{"compound": "Hf3SiO8", "space_group": "C2/m", "method": "DFT (PBEsol)", "density ρ [g/cm³]": 8.606, "average nearest-neighbor distance ⟨dNN⟩ [angstrom]": 1.910, "unit-cell parameter a [angstrom]": 9.183, "b-axis lattice constant [angstrom]": 6.182, "c lattice constant [angstrom]": 4.701, "β (conventional cell) [°]": 90.25}
{"compound": "CuAlMo2S8", "space_group": "P2", "method": "r2SCAN meta-GGA", "density ρ [g/cm³]": 4.234, "average nearest-neighbor distance ⟨dNN⟩ [angstrom]": 2.335, "unit-cell parameter a [angstrom]": 5.263, "b-axis lattice constant [angstrom]": 6.862, "c lattice constant [angstrom]": 5.856, "β (conventional cell) [°]": 92.24}
{"compound": "InGa2AlSe6", "space_group": "R3", "method": "DFT (PBEsol)", "density ρ [g/cm³]": 5.700, "average nearest-neighbor distance ⟨dNN⟩ [angstrom]": 2.543, "unit-cell parameter a [angstrom]": 6.567, "c lattice constant [angstrom]": 17.67, "Se-site bond length averaged over the 4 nearest neighbours [angstrom]": 2.627}
{"compound": "Ca2Si2Se3Te3", "space_group": "Cm", "method": "DFT (PBEsol)", "density ρ [g/cm³]": 4.736, "average nearest-neighbor distance ⟨dNN⟩ [angstrom]": 2.593, "unit-cell parameter a [angstrom]": 17.71, "b-axis lattice constant [angstrom]": 4.059, "c lattice constant [angstrom]": 7.684, "β (conventional cell) [°]": 106.3}